{"formula": "NbWMn4", "sg": "#216", "xc": "r2SCAN", "real part of the dielectric function at 633 nm": 1.9, "imaginary part of the relative permittivity at 633 nm": 30}